Simulation summary

crystal & symmetry & theory & E_f [eV/atom] \\
\hline
Zr2SnSe5 & P3m1 & r2SCAN+rVV10 & -1.27 \\